Computed values

[HSEsol] MgSc3N [P1], O substituting for N (site 2 of 2), 1 in 6: density of states within about 0.4 eV of the Fermi level = 0.588 states/eV per atom
[LDA] Ag3Ga2Zn3(010) surface [C2/m], 8.5 Å film (remark: doubtful: it includes the strain energy of another functional's geometry): surface energy = 1.32 J/m2
[r2SCAN] Ca2Pt7GaSi3 [I-4m2], neutral Si vacancy (5-fold site), 26-atom cell: density of states within about 0.4 eV of the Fermi level = 0.374 states/eV per atom
[HSE06] Ag3CoCu2 [P3m1] (remark: doubtful: it includes the strain energy of another functional's geometry): energy of formation = 0.12 eV/atom
[MACE-MPA-0+D3(BJ) (machine-learned potential)] CuC4NH3I [P-1]: volume = 13.5 Å³/atom
[r2SCAN] AgCuO2(010) surface [P2_1/c], 9.8 Å film: mean distance to the nearest neighbour = 1.896 Å, distance between the film's outermost nuclei = 9.098 Å, shortest distance between two atoms = 1.747 Å
[r2SCAN] BiIrSe(001) surface [P2_13], 6.3 Å film: surface energy = 0.89 J/m2
[PET-MAD-S 1.6 (machine-learned potential)] BaIr2Sn2 [I4/mmm]: lowest optical phonon at the zone centre (negative if imaginary) = 70.22 cm⁻¹
[rVV10] NiCl2 (nickel chloride) [P6_3mc], sheet, 2 layers: hole mass (harmonic mean over directions) = 0.885 m_e, largest spin moment on one atom = 1.490 μB
[r2SCAN+D3(BJ)] PtS10Sn4 [C2/m], sheet, 1 layer: cleavage energy = 0.30 J/m2
[r2SCAN] UAl3 (uranium trialuminide) [Pm-3m], (111) surface plane, 4.9 Å film (remark: not the ground state): work function = 3.61 eV
[MACE-MPA-0 (machine-learned potential)] ScAgGa [P-62m], (10-10) surface, 6.4 Å film: surface energy = 1.21 J/m2